Formula, Space group, Functional, Result
La2HfN3Cl, P4/nmm, PBE, density 7.08 g/cm³; energy above competing phases -101 meV/atom; cohesive energy 6.35 eV/atom
Br6Ca2Sr, R-3, r2SCAN+rVV10, formation energy -2.32 eV/atom
CsScTe2, I-42d, r2SCAN, density 3.91 g/cm³; energy above competing phases 123 meV/atom; cohesive energy 3.66 eV/atom
O4WZn, P63mc, PBE, calculated least direct gap 5.07 eV